Calculated properties

Crystal, Symmetry, Case, Functional, a_iso(¹⁴N) [MHz], ¹⁴N dipolar HFCC A_dip (A∥ = A_iso + 2A_dip) [MHz], ¹⁴N nuclear quadrupole coupling constant [MHz], Site spin magnetisation (Voronoi-cell integration) [electrons]
wurtzite AlN, P63mc, "Mg on Al's site next to Zn on Al's site, charge -1, spin 1/2, about Cs symmetry, nucleus: N with 3 Al at 1.85 to 1.88 Å and 1 Zn at 1.99 Å, 3.2 Å from the atom with the most spin, mean of 2 alike", PBEsol on HSE06 geometries, 2.99, 3.98, 1.08, 0.079